DFT results

Within DFT-PBEsol, tetragonal terbium oxide chloride (space group No. 129) is found to have a net magnetic moment μ of 2.0 μB/atom.
Within MS0, a (11-20)-oriented surface of rhombohedral Cu2NiBa (space group No. 160) (t_film = 4.2 Å) is found to have a WF of 3.3 eV.
A zinc substitutional on indium in monoclinic InMg7 (space group No. 12) (site fraction 1/4) was studied in r2SCAN+SOC (remark: doubtful: it includes the strain energy of another functional's geometry), where its substitution energy E_sub equals 0.5 eV.
A neutral vacancy on the zirconium sublattice in tetragonal NbZrGe2Sb2 (space group No. 99) (24-atom cell, chemical potentials of the pure elements) was studied in PET-OMat-S (machine-learned potential), where its formation energy equals 3.8 eV.
Within DFT-HSE06, Zr substituting for Ca (6-fold site) in Ca4IrO6 (space group R-3c) (1 in 16) is found to have a calculated width of the largest electronic gap close to EF of 2.740 eV, a calculated E_gap (HOMO-LUMO) of 1.023 eV, a total spin moment per cell of 2 μ_B and a largest local magnetic moment (spin contribution) of 0.682 μ_B.
Within r2SCAN+rVV10, a neutral vacancy on the tantalum sublattice in trigonal Co9MoTa2 (space group No. 164) (36 atoms per supercell) (remark: doubtful: the average over energy may be far from the value at the Fermi level itself, and can even change the other way) is found to have a density of electronic states g(E) within roughly 0.4 eV on either side of the Fermi level of 0.985 states/eV per atom.
Within AM05, Ni substituting for Li in Li2MgIn (space group Fm-3m) (1 in 16) is found to have a density of electronic states g(E) within roughly 0.4 eV on either side of the Fermi level of 0.314 states/eV per atom.
A sheet of TaCoTe2 (space group P21/c) (1 layer) was studied in DFT (LDA), where its density of electronic states g(E) within roughly 0.2 eV on either side of the Fermi level equals 0.603 states/eV per atom.
A chlorine substitutional on selenium in orthorhombic Cd3S2Se (space group No. 43) (site fraction 1/4) was studied in PBEsol+D3(BJ), where its calculated width of the largest electronic gap close to EF equals 0.751 eV and its calculated E_gap (HOMO-LUMO) equals 0.000 eV.
Within DFT-HSE06, a (001)-oriented surface of cubic CuV4Te8 (space group No. 216) (t_film = 5.4 Å) is found to have a calculated band gap of 0.0 eV.
Within DFT-HSE06, tetragonal GaAg2BO4 (space group No. 82) is found to have a volume per atom of 11 Å³ per atom.
Within HSE12s, a (110) film of AlAu2 (around 10 angstroms thick, outermost gold swapped out for mercury) (remark: doubtful) is found to have a density of electronic states g(E) within roughly 0.2 eV on either side of the Fermi level of 0.218 states/eV per atom.
A neutral vacancy on the beryllium sublattice (12-fold site) in rhombohedral Ta2Be17 (space group No. 166) (38-atom simulation cell, Ta-rich chemical potentials) was studied in DFT-r2SCAN, where its formation energy equals 1.6 eV.
A (001)-oriented surface of cubic PdSrSi (space group No. 198) (t_film = 6.5 Å) was studied in PET-OMat-S (machine-learned potential), where its E_surf equals 0.9 J m-2.
Within r2SCAN+rVV10, a neutral vacancy on the nickel sublattice in rhombohedral NiPtBa2 (space group No. 160) (28-atom cell, chemical potentials of the pure elements) (remark: doubtful: it includes the strain energy of another functional's geometry) is found to have a formation energy of 0.1 eV.
A (001)-oriented surface of monoclinic strontium selenite (space group No. 11) (t_film = 18.7 Å) was studied in DFT-HSE06, where its average distance from each atom to its closest neighbor equals 1.880 Å, its separation of the film's two opposite outermost atomic planes equals 17.16 Å and its minimum nearest-neighbour distance equals 1.676 Å.